Computed values

Formula  Symmetry  Functional  Result
CsSrBiBr6  P312  hybrid DFT (HSE06)  min. optical phonon freq. at Γ (imag. as negative) 18.53 cm-1
MnRbSe2  I-4m2  r²SCAN+rVV10  density of states N(E) averaged over approximately E_F ± 0.2 eV 0.413 states/eV per atom; ⟨v_F⟩ 3.398 10⁵ m/s; spin polarization near E_F 100 %; max. atomic spin moment m_s 4.048 Bohr magnetons
AsCMoTi  P63mc  PET-MAD-S 1.6 (machine-learned potential)  formation enthalpy -0.6 eV/atom
ordered AgGaS0.5Te1.5  C2  hybrid DFT (HSE06)  minimum first-shell distance around Ga 2.329 angstrom; maximum first-shell Ga–neighbour separation r_max 2.638 angstrom